Computed values

With r2SCAN+rVV10, we obtain for the reaction O-H* + O-SiH3* → (O)2SiH2* + H2 (later ligand exchange; following O-H* + SiH3(NiPr2) → O-SiH3* + HNiPr2; the grafted Si is bonded to one O of the surface) on amorphous SiO2 with 4.1 OH per nm² (1.45 nm² cell) (remark: one patch of a glass that a learned potential made) a Si-O bond length of the newly formed bond in the product of 1.65 Å and a H-O bond length of the newly formed bond in the product of 0.96 Å.
With r2SCAN+rVV10, we obtain for the etch step (*Si)GeH2(OH) → *Si(OH) + GeH2(g) (GeH2 leaving) on H-terminated Si(111) (one H per surface Si atom) (computational cell spanning 1.15 nm² in the surface plane) a length of the newly formed Si–O bond in the product of 1.66 Å.